| compound | space group | system | functional | mean atomic volume [A^3/atom] |
|---|---|---|---|---|
| CuAl$_{0.5}$Sc$_{0.5}$O$_{2}$ | P6$_{3}$/mmc | substitutionally disordered alloy | r²SCAN | 11.3 |